Simulation summary

SnNbSe2 in P-6m2, #187, metal: Li, role: anode / r2SCAN+rVV10 / average voltage vs. Li down to 0.05 V 0.91 V / gravimetric Li capacity (0.05 V lower cut-off) 598 mAh/g / ΔV/V (Li half-cell, discharged to 0.05 V) 133 %
Ti5Al2CN2 in R3m, #160, temperature: 300, grain: 20 / DFT-r2SCAN / τ_4ph⁻¹/τ_tot⁻¹ for heat-carrying modes (r2SCAN-BTE, T = 300 K) 8.8 % / phonon mean free path at 50% cumulative lattice thermal conductivity at 300 K (BTE, r2SCAN) 44.5 nm
Li4Ni3Sn(PO4)4 in Pm, #6 / r2SCAN+U / volume 11 Å³ per atom
Pr2Cu2Sn3 in Cmcm, #63 / DFT-r2SCAN / intrinsic resistivity at 300 K 49 μΩ-cm